Computed values

Q: What does r2SCAN meta-GGA give for IrF3 in R-3c (at 600 K)?
A: The lattice heat conductivity is 11 W/(m K), the phonon thermal conductivity of the isotopically pure crystal is 11 W/(m K), the lattice thermal conductivity at a grain size of 100 nm is 8.5 W/(m K), the lattice contribution to the thermal diffusivity is 3.5 mm²/s, the isochoric volumetric heat capacity is 3.22 MJ/(m³ K) and the heat-capacity-weighted mean anharmonic linewidth relative to frequency (%) is 4.8.

Task: estimate the r2SCAN meta-GGA result for ilmenite-type ZnSnO3 in R-3 (at 600 K).
Answer: lattice thermal conductivity (κ<sub>l</sub>) along [100] 3.7 W/(m K), lattice thermal conductivity along the b axis 3.7 W/(m K) and κ<sub>lat</sub> (c axis) 2.9 W/(m K)

Task: estimate the r2SCAN meta-GGA result for GeIrSe in P2<sub>1</sub> (T/K = 600).
Answer: lattice heat conductivity 8.6 W/(m K), phonon thermal conductivity of the isotopically pure crystal 8.8 W/(m K), lattice thermal conductivity at a grain size of 100 nm 5.3 W/(m K), lattice contribution to the thermal diffusivity 3.8 mm²/s, isochoric volumetric heat capacity 2.25 MJ/(m³ K) and heat-capacity-weighted mean anharmonic linewidth relative to frequency (%) 0.71

Q: What does r2SCAN meta-GGA give for BaAu<sub>2</sub>GeS<sub>4</sub> in C222<sub>1</sub> (T/K = 300)?
A: The lattice heat conductivity is 1.0 W/(m K), the phonon thermal conductivity of the isotopically pure crystal is 1.0 W/(m K), the lattice thermal conductivity at a grain size of 100 nm is 0.77 W/(m K), the lattice contribution to the thermal diffusivity is 0.65 mm²/s, the isochoric volumetric heat capacity is 1.53 MJ/(m³ K) and the heat-capacity-weighted mean anharmonic linewidth relative to frequency (%) is 3.0.

Task: estimate the r2SCAN+rVV10 result for CuGa2AsTe2 in I-4m2 (at 300 K).
Answer: lattice heat conductivity 14 W/(m K), phonon thermal conductivity of the isotopically pure crystal 14 W/(m K), lattice thermal conductivity at a grain size of 100 nm 6.5 W/(m K), lattice contribution to the thermal diffusivity 9.0 mm²/s, isochoric volumetric heat capacity 1.55 MJ/(m³ K) and heat-capacity-weighted mean anharmonic linewidth relative to frequency (%) 0.73

Task: estimate the r2SCAN meta-GGA result for AgGeO(AsO<sub>4</sub>) in C2/c (T/K = 300).
Answer: lattice thermal conductivity (κ<sub>l</sub>) along [100] 3.3 W/(m K), lattice thermal conductivity along the b axis 3.1 W/(m K) and κ<sub>lat</sub> (c axis) 3.6 W/(m K)

Q: What does r2SCAN meta-GGA give for CrUSe3 in Pnma (at 600 K)?
A: The lattice thermal conductivity (κ<sub>l</sub>) along [100] is 0.71 W/(m K), the lattice thermal conductivity along the b axis is 0.65 W/(m K) and the κ<sub>lat</sub> (c axis) is 0.55 W/(m K).

Task: estimate the r2SCAN meta-GGA result for TlCuHfS<sub>3</sub> in Cmcm (T/K = 300).
Answer: lattice thermal conductivity (κ<sub>l</sub>) along [100] 2.3 W/(m K), lattice thermal conductivity along the b axis 0.37 W/(m K) and κ<sub>lat</sub> (c axis) 2.0 W/(m K)

Q: What does r2SCAN+U give for SnNbMoO<sub>6</sub> in P4<sub>2</sub>nm (T/K = 600)?
A: The lattice heat conductivity is 9.1 W/(m K), the phonon thermal conductivity of the isotopically pure crystal is 9.2 W/(m K), the lattice thermal conductivity at a grain size of 100 nm is 6.4 W/(m K), the lattice contribution to the thermal diffusivity is 2.9 mm²/s, the isochoric volumetric heat capacity is 3.17 MJ/(m³ K) and the heat-capacity-weighted mean anharmonic linewidth relative to frequency (%) is 2.9.

Task: estimate the r2SCAN meta-GGA result for ZnBeS<sub>2</sub> in R3m (T/K = 600).
Answer: lattice thermal conductivity (κ<sub>l</sub>) along [100] 12 W/(m K), lattice thermal conductivity along the b axis 12 W/(m K) and κ<sub>lat</sub> (c axis) 9.4 W/(m K)

Q: What does r2SCAN+U give for Sr<sub>3</sub>ScCrO<sub>6</sub> in R-3c (T/K = 300)?
A: The lattice heat conductivity is 8.0 W/(m K), the phonon thermal conductivity of the isotopically pure crystal is 8.0 W/(m K), the lattice thermal conductivity at a grain size of 100 nm is 6.1 W/(m K), the lattice contribution to the thermal diffusivity is 3.2 mm²/s, the isochoric volumetric heat capacity is 2.50 MJ/(m³ K) and the heat-capacity-weighted mean anharmonic linewidth relative to frequency (%) is 1.5.

Q: What does r2SCAN meta-GGA give for La<sub>3</sub>CuSiS<sub>7</sub> in P6<sub>3</sub> (T/K = 600)?
A: The lattice heat conductivity is 1.4 W/(m K), the phonon thermal conductivity of the isotopically pure crystal is 1.4 W/(m K), the lattice thermal conductivity at a grain size of 100 nm is 1.1 W/(m K), the lattice contribution to the thermal diffusivity is 0.77 mm²/s, the isochoric volumetric heat capacity is 1.78 MJ/(m³ K) and the heat-capacity-weighted mean anharmonic linewidth relative to frequency (%) is 3.6.

Q: What does r2SCAN meta-GGA give for Sr<sub>5</sub>Cr<sub>2</sub>N<sub>6</sub> in C2/c (T/K = 600)?
A: The lattice heat conductivity is 0.90 W/(m K), the phonon thermal conductivity of the isotopically pure crystal is 0.90 W/(m K), the lattice thermal conductivity at a grain size of 100 nm is 0.86 W/(m K), the lattice contribution to the thermal diffusivity is 0.39 mm²/s, the isochoric volumetric heat capacity is 2.30 MJ/(m³ K) and the heat-capacity-weighted mean anharmonic linewidth relative to frequency (%) is 5.9.

Q: What does r2SCAN+U give for BaMnAlF<sub>7</sub> in C2/c (T/K = 300)?
A: The lattice heat conductivity is 1.0 W/(m K), the phonon thermal conductivity of the isotopically pure crystal is 1.0 W/(m K), the lattice thermal conductivity at a grain size of 100 nm is 0.94 W/(m K), the lattice contribution to the thermal diffusivity is 0.38 mm²/s, the isochoric volumetric heat capacity is 2.67 MJ/(m³ K) and the heat-capacity-weighted mean anharmonic linewidth relative to frequency (%) is 6.5.

Task: estimate the r2SCAN+rVV10 result for Ba<sub>2</sub>MnSe<sub>3</sub> in Pnma (T/K = 300).
Answer: lattice heat conductivity 1.9 W/(m K), phonon thermal conductivity of the isotopically pure crystal 1.9 W/(m K), lattice thermal conductivity at a grain size of 100 nm 1.4 W/(m K), lattice contribution to the thermal diffusivity 1.4 mm²/s, isochoric volumetric heat capacity 1.34 MJ/(m³ K) and heat-capacity-weighted mean anharmonic linewidth relative to frequency (%) 1.3

Q: What does r2SCAN+U give for La<sub>2</sub>MnTiO<sub>6</sub> in P2<sub>1</sub>/c (T/K = 600)?
A: The lattice thermal conductivity (κ<sub>l</sub>) along [100] is 2.1 W/(m K), the lattice thermal conductivity along the b axis is 1.7 W/(m K) and the κ<sub>lat</sub> (c axis) is 2.2 W/(m K).

Q: What does r2SCAN meta-GGA give for MgAl2S4 in Pnma (at 300 K)?
A: The lattice thermal conductivity (κ<sub>l</sub>) along [100] is 3.5 W/(m K), the lattice thermal conductivity along the b axis is 5.4 W/(m K) and the κ<sub>lat</sub> (c axis) is 7.3 W/(m K).

Q: What does r2SCAN+rVV10 give for IrSe<sub>2</sub>F in R3m (T/K = 600)?
A: The lattice heat conductivity is 4.0 W/(m K), the phonon thermal conductivity of the isotopically pure crystal is 4.0 W/(m K), the lattice thermal conductivity at a grain size of 100 nm is 2.8 W/(m K), the lattice contribution to the thermal diffusivity is 2.0 mm²/s, the isochoric volumetric heat capacity is 1.99 MJ/(m³ K) and the heat-capacity-weighted mean anharmonic linewidth relative to frequency (%) is 6.4.

Q: What does r2SCAN meta-GGA give for Cm<sub>6</sub>HfO<sub>12</sub> in R-3 (T/K = 600)?
A: The lattice thermal conductivity (κ<sub>l</sub>) along [100] is 2.8 W/(m K), the lattice thermal conductivity along the b axis is 2.8 W/(m K) and the κ<sub>lat</sub> (c axis) is 2.9 W/(m K).

Q: What does r2SCAN+U give for CaCoP<sub>2</sub>O<sub>7</sub> in P-1 (T/K = 300)?
A: The lattice thermal conductivity (κ<sub>l</sub>) along [100] is 1.7 W/(m K), the lattice thermal conductivity along the b axis is 2.1 W/(m K) and the κ<sub>lat</sub> (c axis) is 2.2 W/(m K).

Q: What does r2SCAN+rVV10 give for FeSb2Se4 in C2/m (at 300 K)?
A: The lattice heat conductivity is 1.2 W/(m K), the phonon thermal conductivity of the isotopically pure crystal is 1.2 W/(m K), the lattice thermal conductivity at a grain size of 100 nm is 1.0 W/(m K), the lattice contribution to the thermal diffusivity is 0.76 mm²/s, the isochoric volumetric heat capacity is 1.58 MJ/(m³ K) and the heat-capacity-weighted mean anharmonic linewidth relative to frequency (%) is 4.3.

Task: estimate the r2SCAN+rVV10 result for CaYbInS<sub>4</sub> in Pnma (T/K = 600).
Answer: lattice heat conductivity 1.7 W/(m K), phonon thermal conductivity of the isotopically pure crystal 1.7 W/(m K), lattice thermal conductivity at a grain size of 100 nm 1.2 W/(m K), lattice contribution to the thermal diffusivity 1.1 mm²/s, isochoric volumetric heat capacity 1.60 MJ/(m³ K) and heat-capacity-weighted mean anharmonic linewidth relative to frequency (%) 3.7

Q: What does r2SCAN meta-GGA give for PtSnS in Pca2<sub>1</sub> (T/K = 600)?
A: The lattice heat conductivity is 6.1 W/(m K), the phonon thermal conductivity of the isotopically pure crystal is 6.2 W/(m K), the lattice thermal conductivity at a grain size of 100 nm is 3.9 W/(m K), the lattice contribution to the thermal diffusivity is 2.9 mm²/s, the isochoric volumetric heat capacity is 2.08 MJ/(m³ K) and the heat-capacity-weighted mean anharmonic linewidth relative to frequency (%) is 0.83.

Task: estimate the r2SCAN meta-GGA result for SrCu3O4 in Cmmm (at 300 K).
Answer: lattice thermal conductivity (κ<sub>l</sub>) along [100] 8.8 W/(m K), lattice thermal conductivity along the b axis 8.1 W/(m K) and κ<sub>lat</sub> (c axis) 3.3 W/(m K)